DFT results

At the r2SCAN+rVV10 level, RbAl2Br8 (C2/m) shows a nearest neighbours (Al–Br) of 2.28 Å and a nearest neighbours (Rb–Br) of 3.51 Å. At the r2SCAN+U shifted to the HSE06 gap level, Mn2O3 (C2/c, monoclinic) shows a refractive index at long wavelengths of 2.41, an electronic permittivity of 5.80, a refractive index at 589 nm of 2.62, a birefringence at long wavelengths of 0.340, a birefringence at 589 nm of 0.422 and an onset of direct absorption at 1 per μm of 2.57 eV. Measurements on Mn2O3 (bixbyite, Ia-3) find a refractive index of 2.45 (at 589 nm).